Computed values

rock-salt indium(II) telluride, neutral In_Te defect, 32-atom simulation cell
functional: DFT (PBEsol)
near-Fermi-level density of states (DOS, window half-width ≈ 0.4 eV): 0.390 states/eV per atom

(100) cotunnite-type barium dihydride surface, 6.6 Å thin film
functional: WC
VBM depth below vacuum: 4.7 eV

(100) CoNiCu surface [No. 107], 3.7 Å thin film
functional: EAM (force field)
E_surf: 2.0 J m⁻²

Cd2ZnSeTe2 [No. 44]
functional: PET-OMAD-S (machine-learned potential)
average volume per atom: 30 Å^3/atom